Simulation summary

H-precovered Si0.75Ge0.25(001)-(2×1), reaction site excepted, under −1.0% epitaxial strain to match Si, reaction Si2H6(g) → SiH3* + SiH3* (dissociative adsorption; SiH3 goes to the Si atom and SiH3 to the Ge atom) at the two atoms of one dimer (bare Si and bare Ge), 2.36 nm² surface cell
functional: RPBE//r2SCAN+rVV10
remark: not checked against measurements; one random arrangement of the alloy
binding energy before reaction (negative if bound): 0.15 eV
reaction energy ΔE, separated reactants → product: -1.51 eV